First-principles data

crystal  space group  system  functional  remark  result
Hf<sub>2</sub>NbC<sub>3</sub> (hafnium niobium carbide)  C2/m  -  HSE06  -  volume 12 Å³/atom
intermetallic Pt<sub>8</sub>Cu  I4/mmm  -  r2SCAN+D3(BJ)-ATM+SOC  -  density of states within about 0.2 eV of the Fermi level 1.124 states/eV per atom
ordered Ba<sub>2</sub>Mg<sub>1.5</sub>Zn<sub>0.5</sub>Al  Cm  -  r2SCAN+SOC  -  density of states within about 0.4 eV of the Fermi level 0.696 states/eV per atom; energy of mixing from Ba2Zn2Al and Ba2Mg2Al in the Immm structure 12.69 meV/atom
ordered AuBr<sub>0.5</sub>I<sub>0.5</sub>  P-42<sub>1</sub>m  -0.5% uniaxial strain along [110]  DD-r2SCANH+SOC  -  calculated band gap 2.7 eV
ordered Ga<sub>0.5</sub>Al<sub>0.5</sub>BN<sub>2</sub>  R3m  -  GGA-PBEsol  -  birefringence (extraordinary less ordinary index) 0.000
YCuP (yttrium copper phosphide)  P-62m  -  PET-OMat-S (machine-learned potential)  -  volume 17 Å³/atom
ordered MgSe<sub>0.5</sub>Te<sub>0.5</sub>  R-3m  -  SOGGA11  -  mean electron mass 0.27 m_e
Al<sub>2</sub>BAs<sub>2</sub>Sb  Imm2  -  LDA  -  volume 21 Å³/atom
LiBeP (lithium beryllium phosphide)  P6<sub>3</sub>/mmc  -  MACE-MPA-0 (machine-learned potential)  without LO-TO splitting  top optical phonon 532 cm-1
Ra<sub>2</sub>SrS<sub>3</sub> (radium strontium sulfide)  Immm  -  r²SCAN  -  lowest optical phonon at the zone centre (negative if imaginary) 58.51 cm⁻¹
SrCO<sub>3</sub>  Imm2  on the lattice of BaCO3  HSE06  -  mean distance to the nearest neighbour 1.555 Å; mean distance from the Sr site to its 10 nearest neighbours 2.905 Å
Be<sub>2</sub>RuH<sub>6</sub> (beryllium ruthenium hydride)  Fm-3m  -  BLYP  -  hole mass (harmonic mean over directions) 0.524 m_e
GaBAs<sub>2</sub>  P3m1  +1.2% biaxial strain in the (0001) plane  r²SCAN  -  lattice constant a 3.720 Å; lattice constant c 6.163 Å; density 5.178 g/cm³; mean distance to the nearest neighbour 2.196 Å; shortest distance from B to its first shell of neighbours 2.089 Å; longest distance from B to its first shell of neighbours 2.246 Å
ordered Si<sub>1.5</sub>Ge<sub>0.5</sub>C  I-4m2  +3% biaxial strain in the (100) plane, other dimensions held  N12  -  density of states within about 0.2 eV of the Fermi level 0.191 states/eV per atom; energy relative to the unstrained cell 25.07 meV/atom; mean in-plane stress, positive in tension 9.539 GPa
AgSn<sub>2</sub>Te<sub>3</sub> (silver tin telluride)  Immm  -  r2SCAN+rVV10  doubtful: it includes the strain energy of another functional's geometry  energy of formation -0.2 eV/atom
NiPtAl2  P4/mmm  -  MACE-MPA-0 (machine-learned potential)  -  lowest optical phonon at the zone centre (negative if imaginary) 79.10 cm⁻¹
Zr4AgGa  I422  -1.6% uniaxial strain along [100]  HISS  -  volume 21 Å³/atom
intermetallic CaGa<sub>3</sub>Al<sub>4</sub>  P4/mmm  on the lattice of SrGa3Al4  HSE06  -  density of states within about 0.2 eV of the Fermi level 0.232 states/eV per atom
KTlSeS  Ima2  -  optB88-vdW  doubtful  mean electron mass 0.40 m_e
ordered Cs<sub>0.5</sub>Na<sub>0.5</sub>H  R3m  -  HSE06  -  lowest optical phonon at the zone centre (negative if imaginary) 32.36 cm⁻¹
RbIrSe<sub>2</sub> (rubidium iridium selenide)  R-3m  on the lattice of KIrSe2  r2SCAN+rVV10  -  calculated band gap 1.2 eV
intermetallic VPdGa  P-62m  -  r²SCAN  -  energy of formation -0.3 eV/atom
intermetallic TiRuPdPt  Pmmm  -  HSE06  -  density of states within about 0.2 eV of the Fermi level 0.536 states/eV per atom; mean Fermi velocity 4.668 10⁵ m/s
Ba<sub>2</sub>MgS<sub>3</sub> (barium magnesium sulfide)  P-3m1  -  HSE06+BSE  -  refractive index at 589 nm with excitons 2.541
CdHgSeTe  P-6m2  -  rVV10  without LO-TO splitting  top optical phonon 144 cm-1
ordered In<sub>0.8</sub>Ga<sub>0.2</sub>As<sub>0.8</sub>Sb<sub>0.2</sub>  I-4m2  +0.75% biaxial strain in the (001) plane  PBE0  -  calculated band gap 0.6 eV
intermetallic HfMoCu  P4/nmm  -  GGA-PBEsol  -  bulk modulus 180 GPa
In<sub>3</sub>PO<sub>7</sub>  R3m  -  r2SCAN+rVV10  -  volume 14 Å³/atom
CaVNiAs<sub>2</sub> (calcium vanadium nickel arsenide)  I-4m2  -  r²SCAN  -  energy of formation -0.8 eV/atom
La3As2S  P-3m1  -  mBEEF  -  volume 28 Å³/atom
MgTl<sub>2</sub>Se<sub>4</sub> (magnesium thallium selenide)  R-3m  -  SOGGA11-X  -  calculated band gap 2.3 eV
GeSc<sub>2</sub>Te<sub>4</sub>  R3m  -  optB88-vdW  -  volume 31 Å³/atom